| compound | case | theory | remark | result |
|---|---|---|---|---|
| HCO* → CO* + H* on Si-terminated ZrSi₂(021) (c < a < b) | - | RPBE//rev-vdW-DF2 | - | forward barrier Ea,fwd, referenced to the adsorbed reactant 1.07 eV |
| reaction SiHCl₃* → SiHCl₂* + Cl* on Ni/Si-terminated NiSi(111) precovered with 6.9 Cl per nm² | A = 1.16 nm² | rev-vdW-DF2 | this method missed its lab check on clean surfaces' barriers; the layer rearranges into a higher form than its reference, and a lower one may exist | forward barrier Ea,fwd, referenced to the adsorbed reactant 1.97 eV; reverse reaction barrier with respect to separately adsorbed products 1.69 eV; TS energy vs. gas-phase reactant 1.59 eV |
| SiH₂Cl₂* → SiHCl₂* + H* on Si-terminated CoSi₂(111) with 4.0 Cp nm⁻² preadsorbed | A = 1.49 nm² | rev-vdW-DF2 | this method missed its lab check on clean surfaces' barriers; the layer has a lower arrangement that the search missed; the layer rearranges into a higher form than its reference, and a lower one may exist | forward barrier Ea,fwd, referenced to the adsorbed reactant 1.19 eV; TS energy vs. gas-phase reactant 0.75 eV |
| AlH(CH₃)₂I* → AlH(CH₃)₂* + I* on Al/Cu-terminated η2-CuAl(001) (axes b < c < a) | - | rev-vdW-DF2 | this method missed its lab check | forward barrier Ea,fwd, referenced to the adsorbed reactant 0.37 eV |
| elementary step CH₂CH(ad) → CH₂(ad) + CH(ad) on HfSi(210) terminated by Si atoms (axis order b < c < a) | - | rev-vdW-DF2 | this method missed its lab check | forward barrier Ea,fwd, referenced to the adsorbed reactant 1.63 eV |
| CoH(PF₃)₄* → CoH(PF₃)₃* + PF₃* step on a mixed Co/Si-terminated CoSi(100) slab carrying 5.1 co-adsorbed CH₃ per nm² | A = 1.56 nm² | optB88-vdW//rev-vdW-DF2 | the same calculation in rev-vdW-DF2 missed its lab check on clean surfaces' barriers; it may split as it lands; only an estimate, as no saddle converged | forward barrier Ea,fwd, referenced to the adsorbed reactant 0.98 eV |
| splitting of CH₃OH* into co-products CH₃* and OH* on the (100) face of iridium | - | rev-vdW-DF2 | this method missed its lab check | forward barrier Ea,fwd, referenced to the adsorbed reactant 1.56 eV; TS energy vs. gas-phase reactant 0.80 eV |
| dissociation step Mo(C₆H₆)₂(NH₃)(ad) → Mo(C₆H₆)(NH₃)(ad) + C₆H₆(ad) on β-Mo₂N(001) with mixed Mo/N termination | - | r2SCAN+rVV10//rev-vdW-DF2 | the same calculation in rev-vdW-DF2 missed its lab check; an adsorbate's ring lies on the surface, and has nearly left its metal | forward barrier Ea,fwd, referenced to the adsorbed reactant 0.70 eV |
| the reaction HfH(cyclo[CCHCHCHCH])Cp(NH)* → Hf(cyclo[CCHCHCHCH])Cp(NH)* + H* on Hf/N-terminated HfN(100) | - | rev-vdW-DF2 | this method missed its lab check | forward barrier Ea,fwd, referenced to the adsorbed reactant 0.67 eV |
| the reaction Rh(C2H4)2(Cp)* → Rh(C2H4)2* + (Cp)* on Rh(100) | - | optB88-vdW//rev-vdW-DF2 | the same calculation in rev-vdW-DF2 missed its lab check; an adsorbate's ring lies on the surface, and has nearly left its metal; the barrier may be too low, as DFT didn't follow the whole path | forward barrier Ea,fwd, referenced to the adsorbed reactant 0.12 eV |
| MoF₅* → MoF₄* + F* over Si-terminated Mo₃Si(110) in the presence of 3.0 N(CH₃)₂ per nm² | A = 1.35 nm² | rev-vdW-DF2 | this method missed its lab check on clean surfaces' barriers; the layer rearranges into a higher form than its reference, and a lower one may exist | forward barrier Ea,fwd, referenced to the adsorbed reactant 0.25 eV; TS energy vs. gas-phase reactant -2.28 eV; transition-state destabilization relative to the clean surface, both energies referenced to the gas (positive = less stable) 0.41 eV |
| the reaction ScCp2Cl* → Sc(cyclo[CCHCHCHCH])CpCl* + H* on Al/Sc-terminated Al3Sc(111) precovered with 3.4 CH3CH(CH2)CH3 per nm² | 2.03 nm² cell | rev-vdW-DF2 | this method missed its lab check on clean surfaces' barriers | forward barrier Ea,fwd, referenced to the adsorbed reactant 1.58 eV; TS energy vs. gas-phase reactant 1.06 eV |
| the reaction Si2Cl6* → 2 SiCl3* on Si-terminated TaSi2(10-12) precovered with 6.5 Br per nm² | 1.53 nm² cell | r2SCAN+rVV10//rev-vdW-DF2 | the same calculation in rev-vdW-DF2 missed its lab check on clean surfaces' barriers; the surface itself rearranges; the layer rearranges into a higher form than its reference, and a lower one may exist; further bonds break past the saddle | forward barrier Ea,fwd, referenced to the adsorbed reactant 3.71 eV; TS energy vs. gas-phase reactant 3.22 eV; transition-state destabilization relative to the clean surface, both energies referenced to the gas (positive = less stable) 2.85 eV |
| reaction MoCp(CO)2(NO)* → MoCp(CO)2* + NO* on Mo(321) precovered with 10.8 O per nm² | A = 1.67 nm² | optB88-vdW//rev-vdW-DF2 | the same calculation in rev-vdW-DF2 missed its lab check on clean surfaces' barriers | forward barrier Ea,fwd, referenced to the adsorbed reactant 0.77 eV; TS energy vs. gas-phase reactant -2.22 eV |
| reaction Rh(CH2CHCH2)(CO)2* → Rh(CO)2* + CH2CHCH2* on Si-terminated MnP-type RhSi(011) (axes b < a < c) precovered with 20.2 Rh per nm² | A = 1.58 nm² | RPBE//rev-vdW-DF2 | an adsorbed state may be short-lived; it may split as it lands; the surface itself rearranges; the top lies below the separated reactants or products | forward barrier Ea,fwd, referenced to the adsorbed reactant -0.10 eV |
| decomposition of surface-bound (CH₃)₂NNH₂ to surface-bound CH₃N(CH₂)NH₂ and H on Ru(0001) with 2.9 coadsorbed PF₃ per nm² | A = 1.02 nm² | RPBE//rev-vdW-DF2 | - | forward barrier Ea,fwd, referenced to the adsorbed reactant 0.85 eV; transition-state destabilization relative to the clean surface, both energies referenced to the gas (positive = less stable) 0.05 eV |
| reaction Al(CH3)2Cl* → Al(CH3)Cl* + CH3* on Al-terminated γ-TiAl(110) precovered with 6.6 I per nm² | A = 1.37 nm² | r2SCAN+rVV10//rev-vdW-DF2 | the same calculation in rev-vdW-DF2 missed its lab check on clean surfaces' barriers; the surface itself rearranges; the layer rearranges into a higher form than its reference, and a lower one may exist; an adsorbed state may be short-lived; the saddle has no imaginary mode on a rigid slab; may include a further rebuilding of the surface; the slab's lower magnetic state isn't used | forward barrier Ea,fwd, referenced to the adsorbed reactant 1.71 eV |
| the reaction AlH(CH3)Cl* → AlH(CH3)* + Cl* on Al-terminated NiAl(100) | - | optB88-vdW//rev-vdW-DF2 | the same calculation in rev-vdW-DF2 missed its lab check | forward barrier Ea,fwd, referenced to the adsorbed reactant 0.17 eV; TS energy vs. gas-phase reactant -2.39 eV |
| *AlH₃F → *AlH₂F + *H on the Al/Ru-terminated RuAl(110) facet | - | r2SCAN+rVV10//rev-vdW-DF2 | the same calculation in rev-vdW-DF2 missed its lab check; the barrier may be too low, as DFT didn't follow the whole path; the slab's lower magnetic state isn't used | forward barrier Ea,fwd, referenced to the adsorbed reactant 0.07 eV |
| dissociation of WO₂Cl₂* into WOCl₂* and O* on the Si-terminated (112) surface of tetragonal WSi₂ precovered with 14.5 Si/nm² | A = 1.24 nm² | optB88-vdW//rev-vdW-DF2 | the same calculation in rev-vdW-DF2 missed its lab check on clean surfaces' barriers; the surface itself rearranges; the saddle has no imaginary mode on a rigid slab; the search may have missed a lower arrangement of the layer; the saddle is mainly another motion than the bond's breaking | forward barrier Ea,fwd, referenced to the adsorbed reactant 1.00 eV |
| reaction Mo(C6H6)2* → Mo(cyclo[CCHCHCHCHCH])(C6H6)* + H* on Si-terminated tetragonal MoSi2(112) precovered with 4.8 I per nm² | A = 1.65 nm² | optB88-vdW//rev-vdW-DF2 | the same calculation in rev-vdW-DF2 missed its lab check on clean surfaces' barriers; includes a transfer of charge that depends on the cell, and is probably overstated; the surface itself rearranges; the layer rearranges into a higher form than its reference, and a lower one may exist; only an estimate, as no saddle converged | forward barrier Ea,fwd, referenced to the adsorbed reactant 1.42 eV |
| the reaction Al(N(CH3)2)Br* → Al(N(CH3)2)* + Br* on Al-terminated D023-ZrAl3(110) | - | optB88-vdW//rev-vdW-DF2 | the same calculation in rev-vdW-DF2 missed its lab check | forward barrier Ea,fwd, referenced to the adsorbed reactant 0.53 eV |
| SiH₂Cl₂* → SiH₂Cl* + Cl* over Si-terminated NbSi₂(10-12) in the presence of 7.8 CH₃ per nm² | A = 1.53 nm² | rev-vdW-DF2 | this method missed its lab check on clean surfaces' barriers; the surface itself rearranges; it may split as it lands; the layer rearranges into a higher form than its reference, and a lower one may exist; may include a further rebuilding of the surface | forward barrier Ea,fwd, referenced to the adsorbed reactant 0.91 eV |
| dissociation of adsorbed CH₃C(CH₃)OH into adsorbed CH₃C(CH₂)OH and H on Pt(111) | - | RPBE//rev-vdW-DF2 | - | forward barrier Ea,fwd, referenced to the adsorbed reactant 0.90 eV |